Calculated properties

When CGe8Si3 in P3m1, #156 is calculated with HSE06, the density of states within about 0.4 eV of the Fermi energy is 0.055 states/eV per atom, the Hill shear modulus is 54.66 GPa, the modulus of elasticity (Hill average) is 135.4 GPa, the second-order elastic constant C11 is 155.8 GPa, the second-order elastic constant C12 is 60.38 GPa and the second-order elastic constant C13 is 31.86 GPa.